First-principles data

Q: What does harmonic transition-state theory on r²SCAN+rVV10//rev-vdW-DF2 give for cleavage of fluorine from surface-bound CH3F, with CH3 and F both staying adsorbed, on NiSi2(111) terminated by silicon (remark: the same calculation in rev-vdW-DF2 missed its lab check on barriers; a structure isn't fully relaxed)?
A: The log10 of the forward rate constant in s⁻¹ at 200 °C is 6.6, the log10 of the forward rate constant in s⁻¹ at 300 °C is 7.5, the log10 of the forward rate constant in s⁻¹ at 400 °C is 8.2, the log10 of the reverse reaction rate per site in s⁻¹ at unit coverages and 300 °C is -17.6 and the reactive sticking coefficient at 300 °C (log10) is -4.9.

Task: estimate the r²SCAN+rVV10//rev-vdW-DF2 result for the reaction MoCl5* + H* → MoCl4* + HCl* on Si-terminated tetragonal MoSi2(112) (remark: this method puts whole depositions too far uphill).
Answer: surface reaction energy ΔE, each adsorbate in its own cell 1.31 eV

Task: estimate the ωB97M-V//ωB97X-D3(BJ) result for the gas-phase dissociation CuCp(NCMe)⁺ → CuCp⁺ + MeCN (NCMe: acetonitrile) (remark: not checked against measurements).
Answer: reaction energy for dissociation at 0 K 2.29 eV

Task: estimate the r²SCAN-D4//ωB97X-D3(BJ) result for the gas-phase dissociative ionization e⁻ + Zn(allyl)Cl → Zn(allyl) + Cl⁺ + 2 e⁻ (remark: not checked against measurements).
Answer: 0 K thermochemical threshold energy 17.51 eV

Task: estimate the PBEsol ΔSCF on HSE06 geometries result for a Si atom (bonded to 1 O at 1.62 Å, 2 N at 1.75 to 1.76 Å and 1 Si at 2.32 Å; 1.4 Å from the defect's centre; 2.0 Å into the amorphous SiO2 from the interface at the Si face (0001) of 4H-SiC) at an O vacancy (charge 0; 3.0 Å into the amorphous SiO2 from the interface at the Si face (0001) of 4H-SiC) in a stack of SiO2/4H-SiC structure (polar faces) after nitridation (remark: atoms' shifts narrowly missed their lab check; one small model of the interface; the frozen core made Si's shifts 12% too large in test molecules).
Answer: change in the same atom's Si 2p binding energy on introducing the defect -0.82 eV, initial-state component of the Si 2p CLS vs. the same atom in the defect-free cell -0.48 eV and final-state contribution to the Si 2p core-level shift relative to the same atom without the defect -0.34 eV

Task: estimate the ωB97M-V/C-PCM//B3LYP-D4 result for the aqueous cleavage of the Si-O bond of Si(OSiH3)2(CH3)-OSiH3 (a cluster model of a low-k organosilicate) by water (3 further explicit waters, in pure water, associative path) (remark: this method missed its lab check).
Answer: overall free-energy barrier ΔG‡ (25 °C, largest climb from the reactants or any earlier minimum) 123.5 kJ/mol and per-bond log10 TST rate (rate in s⁻¹) in water alone at T = 25 °C -8.8

Task: estimate the PBEsol on HSE06 geometries result for Mg_Ga in beta-Ga2O3 (charge 0, spin 1/2, on the Ga site with 6 O at a mean 2.00 Å, about C1 symmetry, nucleus: Ga with 6 O at 1.93 to 2.09 Å, 2.09 Å from the atom with the most spin) (remark: the isotropic part lacks core polarization).
Answer: ⁶⁹Ga isotropic hyperfine coupling -39.1 MHz and anisotropic part (A∥ − a_iso)/2 of the ⁶⁹Ga hyperfine interaction 0.35 MHz

Task: estimate the r2SCAN result for O at the coincidence interface of Ru(0001) with Ti-terminated TiN(111) (one solute atom per 1.01 nm², matched at 16:13 surface cells, rotated by 13.9°, TiN strained by 0.3% and 0.3%) (remark: this method missed its lab check; an idealized interface, with no sites tried inside the TiN; the conductor would break within itself first).
Answer: Rice-Wang ΔW_sep per solute, solute retained on the cleaved Ru surface (< 0 embrittling) -0.58 eV and work of separation with solute minus that without, per area (solute on the Ru side of the fracture) -0.09 J m-2

Q: What does RPBE give for PH3 on clean W(110) (coverage 0.88 per nm², reacted: split into PH (on W) and 2 × H (on W), 2 P-H bonds opened) (remark: the same calculation in r2SCAN+rVV10 missed its lab check; other products may be lower)?
A: The reactive adsorption energy relative to the gas-phase molecule (negative = exothermic) is -3.31 eV.

Task: estimate the HSE06 ΔSCF on r²SCAN geometries result for a metal with a share of the trapped electrons at an O vacancy holding one H (charge -1; with two electrons trapped on metals) in amorphous In-Ga-Zn oxide (In:Ga:Zn = 5:1:6) (remark: not checked against measurements; a learned potential made the glass; without the cell's charged background, about 0.2 eV higher per unit of positive charge; most sites may ionize in a larger cell; most sites are probably less stable than at charge +1).
Answer: mean Zn 2p core-level binding-energy shift over 5 Zn sites (relative to the Zn mean in the defect-free film) -0.34 eV, Zn 2p binding energy minus its mean value in the defect-free film (minimum over 5 Zn sites) -0.56 eV and highest zinc 2p binding-energy shift among the 5 sites occupied by zinc, with that element's mean in the defect-free film taken as zero -0.07 eV

Task: estimate the harmonic transition-state theory on rev-vdW-DF2 result for the reaction N2H4* + F* → NH2NH* + HF* on Ru(0001) (remark: this method missed its lab check on barriers; a lower minimum lies just before the saddle).
Answer: log10 of the forward rate constant in site⁻¹ s⁻¹ at 200 °C and unit coverages 9.5, log10 of the forward rate constant in site⁻¹ s⁻¹ at 300 °C and unit coverages 10.2 and log10 of the forward rate constant in site⁻¹ s⁻¹ at 400 °C and unit coverages 10.6

Q: What does r²SCAN+rVV10 give for Ni adatom on a freestanding h-BN monolayer (remark: not checked against measurements)?
A: The defect formation energy in the neutral charge state, with the Ni chemical potential set by fcc Ni is 4.19 eV.